Calculated properties

Au3AgMg4 (space group Im-3m, No. 229); PBE+D4 (remark: doubtful); highest zone-centre vibration of the computed cell: 289.7 cm⁻¹
trigonal Se (space group P3121), Br substituting for Se, 1 in 27; PBEsol+D3 (remark: doubtful: it includes the strain energy of another functional's geometry); substitution energy: 0.28 eV